{"formula": "Cs3Ag2Cl3Br2(100) surface", "sg": "I4/mmm", "case": "thickness t = 5.1 Å", "xc": "DFT (PBEsol)", "computed lowest direct bandgap [eV]": 2.837}
{"formula": "InGaWO6(100) surface", "sg": "P-421m", "case": "thickness t = 4.7 Å", "xc": "HISS+SOC", "computed lowest direct bandgap [eV]": 4.579}
{"formula": "AgBS2", "case": "(001)-oriented slab, approximately 9 Å thick, indexed in the unit cell of the ordered structure", "xc": "HSE06 hybrid DFT", "computed lowest direct bandgap [eV]": 2.821}
{"formula": "RbLiCd3O4(010) surface", "sg": "Cm", "case": "thickness t = 5.5 Å", "xc": "r2SCAN meta-GGA", "computed lowest direct bandgap [eV]": 1.248}
{"formula": "Ca2SnTe3", "sg": "P-3m1", "case": "(11-20) surface, 11.1 Å film", "xc": "HISS", "computed lowest direct bandgap [eV]": 1.370}
{"formula": "InGa3P3Sb(11-20) surface", "sg": "P3m1", "case": "thickness t = 6.0 Å", "xc": "HISS+SOC", "computed lowest direct bandgap [eV]": 1.462}
{"formula": "SrTa2O6", "sg": "C2/m", "xc": "HSEsol", "computed lowest direct bandgap [eV]": 5.694, "measured": "SrTa2O6 (orthorhombic, Pnma): band gap 4.4 eV"}
{"formula": "AgInSe2", "case": "(11-20)-oriented slab, thickness: approx. 9 Å, indexing: ordered cell, substitution: S for outermost Se", "xc": "HISS", "computed lowest direct bandgap [eV]": 1.787}
{"formula": "OsGa2", "sg": "Fddd", "xc": "HISS", "computed lowest direct bandgap [eV]": 1.756}
{"formula": "Cd4HgS4Se(100) surface", "sg": "Imm2", "case": "thickness t = 8.3 Å", "xc": "TM", "computed lowest direct bandgap [eV]": 1.385}
{"formula": "Ti2SnO6(10-10) surface", "sg": "P-31m", "case": "thickness t = 13.0 Å", "xc": "HSE06 hybrid DFT", "computed lowest direct bandgap [eV]": 3.604}
{"formula": "RbIn4I5", "sg": "I4/m", "xc": "DFT-LDA", "computed lowest direct bandgap [eV]": 1.329}